First-principles data

compound & symmetry & case & method & remark & result \\
\hline
GaTiBr$_{6}$ & R-3 & - & optB88-vdW & - & N(E) within ~0.2 eV of E$_{F}$ 0.339 states/eV per atom \\
TaS$_{2}$ & - & isolated sheet & DFT-PBEsol & - & N(E) within ~0.2 eV of E$_{F}$ 0.515 states/eV per atom \\
BaMoSe3 & Pm-3m & - & DFT-HSE06 & - & N(E) within ~0.2 eV of E$_{F}$ 0.551 states/eV per atom \\
WNbGe$_{2}$Si$_{2}$ & C2/m & +1.6% (001) biaxial strain & DFT-r2SCAN & - & N(E) within ~0.2 eV of E$_{F}$ 0.237 states/eV per atom; elastic strain energy 9.044 meV atom⁻¹; mean in-plane stress σ$_{∥}$ (positive = tensile) 6.228 GPa \\
Fe5Co2Ni & I4/mmm & - & BEEF-vdW & - & N(E) within ~0.2 eV of E$_{F}$ 0.849 states/eV per atom; spin polarization P close to the Fermi level -64.92 %; largest atomic spin magnetic moment 2.714 μB \\
Pd$_{2}$FeTi & I4/mmm & - & HSEsol & - & N(E) within ~0.2 eV of E$_{F}$ 0.411 states/eV per atom; spin polarization P close to the Fermi level -19.58 %; VRH shear modulus G 79.28 GPa; modulus of elasticity (Hill average) 207.9 GPa; C$_{11}$ 234.7 GPa; C$_{12}$ 162.4 GPa \\
Pb4SiGe3 & R3m & - & DFT-HSE06 & - & N(E) within ~0.2 eV of E$_{F}$ 0.284 states/eV per atom \\
FeZn2InN & P4/mmm & - & rMGGAC & not the ground state & N(E) within ~0.2 eV of E$_{F}$ 0.587 states/eV per atom; spin polarization P close to the Fermi level -20.74 %; largest atomic spin magnetic moment 2.679 μB \\